DFT results

Compound & Symmetry & Case & Functional & Mean density of states in a window of roughly ±0.2 eV centred on EF [states/eV per atom] \\
\hline
D022 vanadium trialuminide & I4/mmm, no. 139 & (100)-oriented surface, 5.7 Å film & GGA-PBE & 0.750 \\